Relaxed structures from a DFT study of gaseous PMe2(OiPr); name: isopropoxydimethylphosphine

They can include metastable forms and fragments. An ion may have rearranged or come apart. Learned potentials proposed many of the starting structures.

The neutral form of PMe2(OiPr) (5 C, 13 H, 1 O and 1 P atoms, singlet), relaxed in ωB97X-D3(BJ):
20
pbc="F F F"
P -0.446 1.384 -0.075
C -0.59 1.984 -1.796
H -0.668 3.083 -1.792
H 0.283 1.682 -2.396
H -1.502 1.574 -2.255
C 1.204 2.08 0.318
H 1.949 1.79 -0.439
H 1.535 1.721 1.304
H 1.134 3.179 0.36
C 0.177 -1.261 1.76
C -0.578 -1.207 0.437
C -0.5 -2.513 -0.339
O -0.033 -0.182 -0.407
H 1.247 -1.455 1.578
H -0.221 -2.061 2.405
H 0.081 -0.308 2.303
H -1.638 -0.963 0.64
H -1.048 -2.429 -1.289
H 0.55 -2.759 -0.565
H -0.935 -3.338 0.247

The cation of PMe2(OiPr) (5 C, 13 H, 1 O and 1 P atoms, charge +1, doublet), relaxed in ωB97X-D3(BJ):
20
pbc="F F F"
P 0.838 -0.849 -0.736
C 2.482 -0.56 -1.367
H 2.441 0.214 -2.147
H 2.874 -1.496 -1.792
H 3.128 -0.221 -0.54
C 0.805 -2.097 0.552
H 1.398 -1.74 1.411
H 1.252 -3.019 0.15
H -0.227 -2.305 0.866
C -2.137 0.271 -0.316
C -0.961 0.737 0.521
C -0.986 2.208 0.876
O 0.297 0.531 -0.255
H -2.197 0.843 -1.254
H -3.069 0.431 0.247
H -2.076 -0.803 -0.556
H -0.852 0.124 1.43
H -0.087 2.495 1.439
H -1.867 2.41 1.503
H -1.055 2.825 -0.032

The neutral form of PMe(OiPr) (4 C, 10 H, 1 O and 1 P atoms, doublet), relaxed in ωB97X-D3(BJ):
16
pbc="F F F"
P -0.216 -0.365 -1.905
C -0.564 1.215 -2.752
H 0.23 1.951 -2.552
H -1.526 1.636 -2.417
H -0.615 1.03 -3.837
C 1.533 -0.523 1.079
C 0.069 -0.682 0.692
C -0.89 -0.392 1.836
O -0.236 0.235 -0.376
H 2.184 -0.728 0.215
H 1.725 0.505 1.424
H 1.799 -1.221 1.889
H -0.101 -1.713 0.327
H -1.932 -0.515 1.508
H -0.704 -1.076 2.679
H -0.756 0.643 2.19

The cation of PMe(OiPr) (4 C, 10 H, 1 O and 1 P atoms, charge +1, singlet), relaxed in ωB97X-D3(BJ):
16
pbc="F F F"
P 1.029 1.128 1.155
C 0.269 2.709 1.436
H -0.739 2.798 1.009
H 0.948 3.469 0.999
H 0.27 2.899 2.525
C -0.905 -1.804 0.222
C 0.235 -0.966 -0.311
C 0.296 -0.834 -1.816
O 0.015 0.435 0.227
H -0.779 -2.836 -0.14
H -1.872 -1.425 -0.139
H -0.91 -1.829 1.322
H 1.203 -1.292 0.105
H -0.65 -0.438 -2.213
H 0.463 -1.832 -2.248
H 1.126 -0.184 -2.133

The anion of PMe(OiPr) (4 C, 10 H, 1 O and 1 P atoms, charge -1, singlet), relaxed in ωB97X-D3(BJ):
16
pbc="F F F"
P -1.305 0.872 1.535
C -0.47 2.492 1.091
H -0.958 3.008 0.243
H 0.607 2.393 0.856
H -0.552 3.149 1.977
C 0.099 -2.008 0.376
C 0.175 -0.586 -0.181
C 0.511 -0.574 -1.673
O -1.051 0.083 0.003
H 1.063 -2.541 0.279
H -0.68 -2.581 -0.158
H -0.173 -1.953 1.442
H 0.974 -0.049 0.369
H -0.284 -1.086 -2.243
H 1.471 -1.082 -1.876
H 0.574 0.464 -2.038
